Computed values

Q: What does PBE0-D3(BJ) give for gaseous SEt2?
A: The S-L bond length (L bound through C) is 1.807 Å, the intrinsic atomic orbital (IAO) charge of the central S atom is 0.07 e and the Bader charge of the central S atom is -0.02 e.